DFT results

Within PBE, orthorhombic titanium monosilicide (TiSi) in Cmmm (+1.2% biaxial strain in the (100) plane) is found to have a lowest optical phonon at the zone centre (negative if imaginary) of 96.20 cm⁻¹.
rhombohedral Na2ReMoO6 in R-3 was studied in PBE+U, where its density of states within about 0.2 eV of the Fermi level equals 0.275 states/eV per atom.
orthorhombic MoMn5Ir2 in Amm2 (+1.6% biaxial strain in the (010) plane) was studied in MACE-MPA-0 (machine-learned potential), where its volume equals 13 Å³ per atom.
Within PBEsol, HfTiC2 in Pmmn is found to have a volume of 11 Å³ per atom.
Within MACE-MPA-0 (machine-learned potential), trigonal ordered Sn0.5Si0.5C in P3m1 (-2.25% biaxial strain in the (0001) plane) is found to have a volume of 13 Å³ per atom.
Within PBE+U, CdNi3Zn4O8 in P3m1 is found to have a volume of 13 Å³ per atom.
Within PBEsol, Cu6SnSi in Pmm2 (-1.2% uniaxial strain along [010]) is found to have a longest distance from Cu to its first shell of neighbours of 2.927 Å and a mean transverse strain of 0.437 %.
Cs2ZrF4Br2 in P4/mmm was studied in r²SCAN, where its calculated band gap equals 0.0 eV.
Within PBE, orthorhombic GeSc2Se2Te2 in Imm2 (-3.6% uniaxial strain along [001]) is found to have a mean electron effective mass of 0.45 electron masses.
Within LDA, PtPdSe2S2 in P21/c (+0.8% biaxial strain in the (001) plane) is found to have a hole mass (harmonic mean over directions) of 0.678 m_e.
orthorhombic PtNiGe2 in Pmc21 (-2.4% biaxial strain in the (001) plane) was studied in PBE, where its longest distance from Ni to its first shell of neighbours equals 2.546 Å and its strain normal to the (001) plane equals 2.994 %.
monoclinic MnFe3Ni4 in P2/m (+1.5% biaxial strain in the (001) plane) was studied in PBEsol, where its net magnetic moment equals 1.5 μB per atom.